{"formula": "AuBaGeMgSi", "sg": "#20", "xc": "PET-MAD-S 1.6 (machine-learned potential)", "volume [Å^3/atom]": 22.6}
{"formula": "CNSc₄Se₂", "sg": "#10", "case": "vanadium-on-scandium substitution (next to 2 C and 1 N), 1 in every 16 substituted", "xc": "DFT (PBEsol)", "average DOS within approximately ±0.4 eV of the Fermi level [states/eV per atom]": 0.309, "spin polarization near the Fermi level [%]": -2.17, "net magnetic moment of the simulation cell (spin only) [Bohr magnetons]": 0.535, "highest spin magnetic moment among all atomic sites [Bohr magnetons]": 0.502}